First-principles data

Compound & Space group & Theory & Result \\
\hline
Mo3NbC3Si & Immm & PBE & enthalpy of formation 0.28 eV atom⁻¹ \\
orthorhombic Au$_2$Br$_3$Rb & Cmcm & PBE & computed band gap 1.38 eV \\